compound	symmetry	case	functional	remark	result
CNbSiSn	Pmm2, no. 25	-	PBE+SOC	-	density of states within about 0.2 eV of the Fermi level 0.612 states/eV per atom; mean Fermi velocity 3.435 10⁵ m/s
S2Se2SnV	P3m1, no. 156	(0001) in-plane biaxial strain of +1.6%	DFT-LDA	-	density of states within about 0.2 eV of the Fermi level 0.502 states/eV per atom; spin polarisation near the Fermi level 83.78 %; largest spin moment on one atom 1.116 μB
AsMg2Te2	P6_3/mmc, no. 194	at 3 gigapascals	GGA-PBE	-	density of states within about 0.2 eV of the Fermi level 0.620 states/eV per atom
BrNiS	-	free-standing 2D crystal, +1.5% uniaxial strain along the shortest lattice vector	revPBE	-	density of states within about 0.2 eV of the Fermi level 0.700 states/eV per atom; energy relative to the unstrained cell 1.576 meV/atom; uniaxial stress, positive in tension 1.099 N/m
B2 MgY	Pm-3m	-	GGA-PBEsol	-	density of states within about 0.2 eV of the Fermi level 1.240 states/eV per atom; mean Fermi velocity 2.918 10⁵ m/s
CS2Ti2	I4/mmm, no. 139	-	DFT-LDA	doubtful	density of states within about 0.2 eV of the Fermi level 0.260 states/eV per atom
MoReTe4	-	free-standing 2D crystal	GGA-PBEsol	-	density of states within about 0.2 eV of the Fermi level 0.361 states/eV per atom
LiZnAuSn	F-43m	at 1.5 GPa	WC	-	density of states within about 0.2 eV of the Fermi level 0.240 states/eV per atom; mean Fermi velocity 10.55 10⁵ m/s